formula	space group	case	functional	remark	result
RuIr2NbO8	Cmmm	-	PBE	-	mean density of states in a window of roughly ±0.4 eV centred on E_F 0.396 states/eV per atom
Co8Si3Ge	Pm	spins ferromagnetic	r2SCAN	-	mean density of states in a window of roughly ±0.4 eV centred on E_F 0.634 states/eV per atom; spin polarisation near the Fermi level -35.01 %; maximum local spin moment 1.105 Bohr magnetons
ordered Ge₀.₅Si₅.₅C	R3m, no. 160	-	GFN1-xTB (tight binding)	-	mean density of states in a window of roughly ±0.4 eV centred on E_F 0.121 states/eV per atom
ordered TiGe₀.₂₅Si₁.₇₅	C2, no. 5	-	PBEsol	-	mean density of states in a window of roughly ±0.4 eV centred on E_F 0.365 states/eV per atom
rhenium molybdenum oxide (Re₂MoO₉)	P4/mmm, no. 123	+1.5% biaxial strain in the (110) plane	LDA	-	mean density of states in a window of roughly ±0.4 eV centred on E_F 0.171 states/eV per atom; strain-induced change in total energy 7.724 meV per atom; mean biaxial stress (tension positive) 6.415 GPa
Y-Au-Al compound YAu₄Al₈	I4/mmm, no. 139	-	PBE	-	mean density of states in a window of roughly ±0.4 eV centred on E_F 0.348 states/eV per atom
Mn-Co-Ni compound MnCoNi₂	Pmmm, no. 47	+1% uniaxial strain along [100]	PBEsol	-	mean density of states in a window of roughly ±0.4 eV centred on E_F 1.268 states/eV per atom; maximum local spin moment 2.771 Bohr magnetons; strain-induced change in total energy 0.902 meV per atom; axial stress under uniaxial loading (tensile positive) 2.738 GPa
La3Ir8Ag	R3m	+1.5% biaxial strain in the (0001) plane	PBEsol	-	mean density of states in a window of roughly ±0.4 eV centred on E_F 0.778 states/eV per atom; strain-induced change in total energy 8.591 meV per atom; mean biaxial stress (tension positive) 4.978 GPa
TaSbI	P6̄m2, no. 187	-	PW91	-	mean density of states in a window of roughly ±0.4 eV centred on E_F 0.752 states/eV per atom
lithium cobalt manganese nitride (Li₆CoMnN₄)	I222, no. 23	-0.75% biaxial strain in the (001) plane	WC	doubtful	mean density of states in a window of roughly ±0.4 eV centred on E_F 0.402 states/eV per atom; strain-induced change in total energy 1.011 meV per atom; mean biaxial stress (tension positive) -2.542 GPa
ordered NiGe₀.₁₂₅Si₀.₈₇₅	Pm, no. 6	+3% biaxial strain in the (100) plane	r2SCAN	-	mean density of states in a window of roughly ±0.4 eV centred on E_F 0.315 states/eV per atom; strain-induced change in total energy 13.30 meV per atom; mean biaxial stress (tension positive) 5.461 GPa
Co4NiSi10	C2/m	-3.6% uniaxial strain along [010]	PBEsol	-	mean density of states in a window of roughly ±0.4 eV centred on E_F 0.287 states/eV per atom
lautite (CuAsS)	Pnma	+0.5% biaxial strain in the (010) plane	LDA	-	mean density of states in a window of roughly ±0.4 eV centred on E_F 0.101 states/eV per atom; strain-induced change in total energy 0.366 meV per atom; mean biaxial stress (tension positive) 0.744 GPa
zirconium titanium nitride (ZrTi₂N₃)	C2/m, no. 12	+2.4% biaxial strain in the (010) plane	TPSS	-	mean density of states in a window of roughly ±0.4 eV centred on E_F 0.416 states/eV per atom
molybdenum niobium oxide (MoNb₃O₈)	Cm, no. 8	at 6 GPa	LDA	-	mean density of states in a window of roughly ±0.4 eV centred on E_F 0.207 states/eV per atom
zirconium tantalum niobium nitride (ZrTaNbN₃)	C2/m, no. 12	-	PBE	doubtful: the cells may differ in a second way, such as a distortion that only some of them made, so their differences needn't come from the stated change	mean density of states in a window of roughly ±0.4 eV centred on E_F 0.359 states/eV per atom; relative energy vs. Imm2 ordering -5.808 meV per atom